First-principles data

PBEsol predicts that hexagonal RbScTe$_{2}$ (P6$_{3}$/mmc) (ε$_{biax}$ = +0.8% in the (0001) plane) (remark: without LO-TO splitting) has a highest zone-center phonon of 238 cm⁻¹.
HSE06 gives orthorhombic AgCsRbSb (Ama2) a calculated smallest direct gap of 1.793 eV.
PBEsol gives monoclinic AgInO$_{8}$Se$_{2}$ (C2/m) (remark: doubtful) a static dielectric constant of 9.6.
HSE06 predicts that orthorhombic CoLaSi$_{3}$ (Fmm2) has a density of states within about 0.4 eV of the Fermi level of 0.267 states/eV per atom and a highest zone-centre vibration of the computed cell of 373.5 cm⁻¹.
r2SCAN predicts that orthorhombic Co$_{2}$NbTa$_{3}$ (Fmm2) has a lowest optical phonon at the zone centre (negative if imaginary) of 96.90 cm⁻¹.
r2SCAN gives Al3BP3Sb (P3m1) a formation energy of -0.20 eV per atom.
r2SCAN+D3(BJ) gives PtSeTe (C2/m) (+0.75% shear strain between [010] and [001]) a density of states within about 0.2 eV of the Fermi level of 0.334 states/eV per atom, an energy relative to the unstrained cell of 0.229 meV/atom and a shear stress of 0.415 GPa.
r2SCAN predicts that orthorhombic Ba$_{2}$O$_{3}$Sc (Immm) (+0.75% uniaxial strain parallel to [001]) has a longest distance from Ba to its first shell of neighbours of 2.836 Å and a mean transverse strain of -0.227 %.
PBEsol+DMFT gives tetragonal CuFeSb (P4/nmm) a largest lasting moment of a d shell in the paramagnet of 1.902 μB, a largest instantaneous moment of a d shell of 2.364 μB and a mass enhancement of the quasiparticles of 4.657.
optB86b-vdW gives tetragonal CuHgTi$_{2}$ (P4/mmm) a density of states within about 0.4 eV of the Fermi level of 1.194 states/eV per atom.
PBEsol+SOC gives tetragonal Er$_{2}$O$_{2}$Sb (I4/mmm) a density of states within about 0.2 eV of the Fermi level of 1.747 states/eV per atom, a largest spin moment on one atom of 2.595 μB and a largest orbital moment on one atom, in size of 3.848 μB.
HSE06+D3(BJ) predicts that orthorhombic ClGa (Cmcm) (remark: doubtful: it relaxed to a cell whose proportions differ from the given one's by over 8%) has a volume of 24.9 Å³ per atom.